We ran LAK on r2SCAN geometries on a Zn atom (bonded to 4 O at 1.94 to 2.02 Å) in amorphous InGaZnO4 (quenched sample no. 7, free of defects) (remark: such values missed their lab check; a learned potential made the glass) and found that its quadrupole coupling C_Q of ⁶⁷Zn is -11.2 MHz.